{"compound": "CaSi2O5", "space_group": "P21/c", "method": "G₀W₀@r²SCAN", "calculated band gap by G0W0 [eV]": 8.35}
{"compound": "K2MgSiTe2Se2", "space_group": "P-421m", "system": "(110) surface", "method": "r²SCAN+rVV10", "remark": "about 2.2 eV more on a face of like energy", "semilocal ionisation energy [eV]": 3.42, "semilocal electron affinity [eV]": 1.33}